DFT results

At the r²SCAN level, LaCu₃Si [P4mm] shows a volume per atom of 17.2 Å3/atom.
According to PBEsol, HfNbTiN₃ [P312] has a volume per atom of 10.8 Å3/atom.